DFT results

| crystal | space group | case | theory | H–Ta bond length at the defect [angstrom] |
|---|---|---|---|---|
| HfO2 | Pca21 | complex of a Ta atom occupying a Hf lattice site and a H interstitial defect (Ta_Hf–H_i), charge state -1, C1 symmetry | PBEsol at r²SCAN's lattice | 1.826 |